Calculated properties

PBE predicts that Al<sub>2</sub>GaP<sub>2</sub>As [Cm] (under biaxial strain of +2% in the (001) plane) has an E(ε) − E(0) of 8.966 meV per atom and a mean in-plane stress σ<sub>∥</sub> (positive = tensile) of 3.254 GPa.
LDA gives WMo7 [P2/m] (-2.4% biaxial strain in the (100) plane) (remark: doubtful) an E(ε) − E(0) of 24.53 meV per atom.
PBE+D3(BJ) gives CuPt-ordered In2PAs [R3m] (-0.5% uniaxial strain along [0001]) an E(ε) − E(0) of 0.201 meV per atom and a uniaxial stress σ (positive in tension) of -0.466 GPa.
PBE gives CdY<sub>2</sub>P<sub>2</sub>Br<sub>2</sub> [R3m] (under biaxial strain of -1.5% in the (0001) plane) an E(ε) − E(0) of 3.738 meV per atom and a mean in-plane stress σ<sub>∥</sub> (positive = tensile) of -1.288 GPa.
WC gives Si<sub>2</sub>GeSn [Pmm2] (under biaxial strain of -2.4% in the (001) plane) an E(ε) − E(0) of 10.80 meV per atom and a mean in-plane stress σ<sub>∥</sub> (positive = tensile) of -2.960 GPa.
PBE predicts that yavapaiite-type SnBaP<sub>2</sub>O<sub>8</sub> (uniaxial strain ε = +1.6% along [001]) has an E(ε) − E(0) of 1.232 meV per atom and a uniaxial stress σ (positive in tension) of 1.633 GPa.
MACE-MPA-0 (machine-learned potential) gives NiCo<sub>5</sub>Fe<sub>6</sub> [Pmmm] (+1.6% [010] uniaxial strain, lateral dimensions fixed) an E(ε) − E(0) of 2.505 meV per atom and a uniaxial stress σ (positive in tension) of 4.243 GPa.
PBE+D3 gives GaIn<sub>4</sub>P<sub>3</sub>As<sub>2</sub> [R3m] (under biaxial strain of -1.2% in the (0001) plane) an E(ε) − E(0) of 2.965 meV per atom and a mean in-plane stress σ<sub>∥</sub> (positive = tensile) of -1.526 GPa.
Stillinger-Weber (force field) predicts that a sheet of MoW3Se8 (+2% biaxial strain in its plane) has an E(ε) − E(0) of 11.29 meV per atom and an average in-plane stress (tensile positive) of 2.772 N/m.
MACE-MPA-0 (machine-learned potential) predicts that K2FeCoSe4 [C2] (+1.2% biaxial strain in the (001) plane) has an E(ε) − E(0) of 0.773 meV per atom and a mean in-plane stress σ<sub>∥</sub> (positive = tensile) of 0.385 GPa.
PET-MAD-S 1.6+D3(BJ) (machine-learned potential) predicts that MgZnO2 [P-4m2] (+2.4% biaxial strain in the (100) plane, other dimensions held) has an E(ε) − E(0) of 12.65 meV per atom and a mean in-plane stress σ<sub>∥</sub> (positive = tensile) of 6.909 GPa.
rigid-ion Morse (force field) predicts that MgZn3O4 [P3m1] (-0.5% biaxial strain in the (10-10) plane) has an E(ε) − E(0) of 0.263 meV per atom and a mean in-plane stress σ<sub>∥</sub> (positive = tensile) of -0.716 GPa.
PBEsol gives ZrSiC<sub>2</sub> [P3m1] ((0001)-plane biaxial strain: +2%, cell clamped out of plane) an E(ε) − E(0) of 11.52 meV per atom and a mean in-plane stress σ<sub>∥</sub> (positive = tensile) of 6.978 GPa.
PET-OMAD-S+D3(BJ) (machine-learned potential) gives orthorhombic Ag2SO4 [Fddd] (-3% biaxial strain in the (100) plane) an E(ε) − E(0) of 6.690 meV per atom and a mean in-plane stress σ<sub>∥</sub> (positive = tensile) of -2.578 GPa.
PBE+rVV10L gives Ge<sub>3</sub>Si<sub>5</sub> [P3m1] (under biaxial strain of -3% in the (0001) plane) an E(ε) − E(0) of 25.91 meV per atom and a mean in-plane stress σ<sub>∥</sub> (positive = tensile) of -6.648 GPa.
PW91 gives Na3Cl2Br [P-6m2] (-3% biaxial strain in the (0001) plane) an E(ε) − E(0) of 7.656 meV per atom and a mean in-plane stress σ<sub>∥</sub> (positive = tensile) of -1.742 GPa.